1. GdScGe(1 0 0) (space group I4/mmm, #139), 4.2 Å thick: r²SCAN (remark: doubtful) density of states within about 0.2 eV of the Fermi energy 0.661 states/eV per atom, spin polarization P close to the Fermi level 74.23 %
2. PbMn₂Cl₆(10-11) (space group P-31m, #162), 12.4 Å thick: PET-OMat-S (machine-learned potential) surface energy σ 0.1 J/m2